Calculated properties

When ordered Hf₀.₅Zr₀.₅Cu₃ (R3̄) is calculated with r2SCAN, the density of states within about 0.2 eV of the Fermi level is 0.632 states/eV per atom.